Simulation summary

DFT-PBEsol gives inverse trirutile Mn₂TeO₆ (space group P4₂/mnm) (-3% uniaxial strain parallel to [110]) a net magnetization of 0.67 μB/atom. DFT-PBEsol gives monoclinic Co₂AgCu (space group P2/m) a net magnetization of 0.82 μB/atom. DFT (LDA) gives tetragonal CrMnTe₂ (space group P4/mmm) a net magnetization of 1.94 μB/atom. DFT-PBEsol predicts that MnPd2 (space group Pnma) (+0.5% uniaxial strain along [001]) has a net magnetization of 0.00 μB/atom. DFT-PBE predicts that cubic La₂ScRuO₆ (space group Fm-3m) has a net magnetization of 0.10 μB/atom. DFT-PBEsol gives orthorhombic CuCrTiTe₄ (space group Ima2) a net magnetization of 0.42 μB/atom. DFT (LDA) gives tetragonal EuPd₂As₂ (space group P4/mmm) a net magnetization of 1.37 μB/atom. TPSS predicts that tetragonal SrMnSbF (space group P4/nmm) has a net magnetization of 0.00 μB/atom.